{"formula": "bare TiN(100) vs. amorphous SiO2 (4.1 OH nm⁻²)", "case": "initial uptake of bis(ethylbenzene)molybdenum after the inhibitor ethanol (100 Pa; a full layer wherever it stays), P_prec = 10 Pa", "xc": "transition-state theory on optB88-vdW//r2SCAN+rVV10 (no better than guessing on published processes)", "remark": "r2SCAN+rVV10 missed its lab check on sticking probabilities; first steps on ideal surfaces, not a film's selectivity; one patch of a glass that a learned potential made; the limits are for a further step that takes 1 s or no time; the slab has a lower form; this approach missed its lab check on selectivity; uptake on SiO2 is rough; uptake on TiN(100) is rough", "lower limit of lg(r_TiN(100)/r_SiO2) at 150 °C": -26.1, "lower limit of lg(r_TiN(100)/r_SiO2) at 250 °C": -20.0, "lower limit of lg(r_TiN(100)/r_SiO2) at 350 °C": -16.7, "upper estimate of the log10 relative uptake rate, TiN (100) versus SiO2, at 150 °C": -22.9, "upper estimate of the log10 relative uptake rate, TiN (100) versus SiO2, at 250 °C": -15.7, "upper estimate of the log10 relative uptake rate, TiN (100) versus SiO2, at 350 °C": -10.8}